At the r2SCAN level, CoSi2 [Fm-3m, No. 225] (fluorite-type structure, in shear on (111) along [11-2], other stresses relaxed) shows a minimum eigenvalue of the acoustic tensor at 17.5% shear strain of 15.0 GPa.